Simulation summary

TiMn2Sn (Ama2, orthorhombic)
functional: PBEsol
lattice constant a: 4.424 Å
length of lattice vector b: 9.867 Å
lattice constant c: 5.312 Å
density: 7.918 g/cm³
average nearest-neighbor distance: 2.498 Å
minimum nearest-neighbour distance: 2.391 Å

Se (P3121, trigonal)
functional: PBE+D3(BJ)
lattice constant a: 4.040 Å
lattice constant c: 5.134 Å
density: 5.422 g/cm³
average nearest-neighbor distance: 2.445 Å
Se–neighbour distance averaged over the 2 closest atoms: 2.445 Å
expt.: a = 4.36 Å (hexagonal, 298 K), density = 4.8 g/cm³ (grey, 298 K)

Al3NPAs (P3m1), Ge substituting for As (site 2 of 2), 1 in 8
functional: PBE
lattice constant a: 3.717 Å
lattice constant c: 18.03 Å
average distance from the impurity site to the 4 nearest atoms: 2.471 Å
change in cell volume per atom: 0.216 %

InGa3Sb4 (R3m, rhombohedral), Se_Sb center (site 2 of 4), 1 in 16
functional: PBE
lattice constant a: 4.482 Å
lattice constant c: 43.62 Å
average distance from the impurity site to the 4 nearest atoms: 2.697 Å
change in cell volume per atom: -0.050 %

Zn2SeTe (P3m1, trigonal)
functional: PBEsol
lattice constant a: 4.132 Å
lattice constant c: 6.792 Å
density: 5.578 g/cm³
average nearest-neighbor distance: 2.489 Å
Se–neighbour distance averaged over the 4 closest atoms: 2.483 Å

Al4SbAs3 (P-43m, cubic), Sn_Sb center, 1 in 4
functional: r2SCAN
lattice constant a: 5.809 Å
average distance from the impurity site to the 4 nearest atoms: 2.593 Å
change in cell volume per atom: 0.209 %

GaAlN2 (P3m1), Zn substituting for Ga (site 2 of 2), 1 in 8
functional: PBEsol
lattice constant a: 3.143 Å
lattice constant c: 10.24 Å
average distance from the impurity site to the 4 nearest atoms: 1.990 Å
change in cell volume per atom: 0.131 %

Hg5S2Se2Te (Imm2, orthorhombic)
functional: PBEsol
lattice constant a: 4.342 Å
length of lattice vector b: 4.342 Å
lattice constant c: 30.35 Å
density: 7.849 g/cm³
average nearest-neighbor distance: 2.629 Å
minimum nearest-neighbour distance: 2.570 Å

Pb2STe (R-3m, rhombohedral), As_Te center, 25% As
functional: r2SCAN
lattice constant a: 4.373 Å
lattice constant c: 21.36 Å
average distance from the impurity site to the 6 nearest atoms: 3.067 Å
change in cell volume per atom: -3.456 %

ZrHf3Al2N2 (P3m1, trigonal), Ga_Al center (next to 6 Al and 6 Hf), 25% Ga
functional: PBEsol
lattice constant a: 3.179 Å
lattice constant c: 14.15 Å
average distance from the impurity site to the 12 nearest atoms: 3.022 Å
change in cell volume per atom: -0.461 %

NiSe, (11-20)-oriented film, about 10 Å thick
functional: PBEsol
lattice constant a: 3.288 Å
length of lattice vector b: 6.086 Å
average nearest-neighbor distance: 2.318 Å
separation of the outermost nuclei along the surface normal: 8.431 Å

HfZrO4 (P-4m2), F substituting for O (next to 2 Hf), 1 in 16
functional: PBE
lattice constant a: 3.626 Å
lattice constant c: 5.251 Å
average distance from the impurity site to the 2 nearest atoms: 2.143 Å
change in cell volume per atom: 0.572 %

Ta3Nb2 (C2/m, monoclinic)
functional: LDA
lattice constant a: 10.24 Å
length of lattice vector b: 3.247 Å
lattice constant c: 7.255 Å
density: 14.14 g/cm³
average nearest-neighbor distance: 2.790 Å
conventional unit-cell parameter β: 134.8 °

Mg3ZnO4 (Cmmm, orthorhombic)
functional: PBE
lattice constant a: 6.035 Å
length of lattice vector b: 8.539 Å
lattice constant c: 3.023 Å

rhombohedral GeTe
functional: PBE
lattice constant a: 4.226 Å
lattice constant c: 10.90 Å
density: 5.914 g/cm³
average nearest-neighbor distance: 2.853 Å
minimum nearest-neighbour distance: 2.853 Å
expt.: a = 4.156, c = 10.663 Å (rhombohedral, hexagonal axes), density = 6.19 g/cm³ (rhombohedral)

L12 Fe3Pt (Pm-3m, cubic)
functional: PBE
lattice constant a: 3.742 Å
density: 11.49 g/cm³
average nearest-neighbor distance: 2.646 Å
minimum nearest-neighbour distance: 2.646 Å
expt.: a = 3.73 Å (L1_2 cubic)